Computed values

Within r2SCAN ΔSCF, the H interstitial neighboring a substitutional Au impurity (H_i–Au_Si) in diamond cubic silicon (charge -2, atom: Au with 1 H at 1.62 Å and 4 Si at 2.37 to 2.40 Å, part of the defect) (remark: such values missed their lab check, which had only other elements; the reference defect: the ground state's spin is unsure; one k-point can split like atoms by about 0.3 eV; the frozen core may make Au's shifts too large) is found to have an initial-state part of the Au 4f shift (relative to Au on Si's site at charge -1) of -0.03 eV.
Au substituting for Si (Au_Si) in beta-silicon nitride in P63/m, #176 (charge -1, atom: Au with 4 N at 1.97 to 2.22 Å, part of the defect) was studied in r2SCAN ΔSCF (remark: such values missed their lab check, which had only other elements; the ground state's spin is unsure; the frozen core may make Au's shifts too large), where its initial-state part of the Au 4f shift (relative to Au on Si's site at charge -3) equals 3.13 eV.